{"formula": "orthorhombic CaMg14Sn", "sg": "Amm2", "xc": "r2SCAN", "average Bader volume per Ca atom [Å³]": 15.4, "average Bader volume per Mg atom [Å³]": 21.5, "average Bader volume per Sn atom [Å³]": 51.5}
{"formula": "monoclinic Sc2I2Cl", "sg": "C2/m", "xc": "r2SCAN+rVV10", "average Bader volume per Sc atom [Å³]": 16.7, "average Bader volume per I atom [Å³]": 46.7, "average Bader volume per Cl atom [Å³]": 29.5}
{"formula": "triclinic FeCr2V3(PO4)6", "sg": "P1", "xc": "r2SCAN+U", "average Bader volume per Fe atom [Å³]": 7.5, "average Bader volume per Cr atom [Å³]": 8.8, "average Bader volume per V atom [Å³]": 7.8, "average Bader volume per P atom [Å³]": 2.8, "average Bader volume per O atom [Å³]": 14.7}
{"formula": "monoclinic TlAlP2O7", "sg": "P21/c", "xc": "r2SCAN", "average Bader volume per Tl atom [Å³]": 28.6, "average Bader volume per Al atom [Å³]": 3.2, "average Bader volume per P atom [Å³]": 2.7, "average Bader volume per O atom [Å³]": 14.7}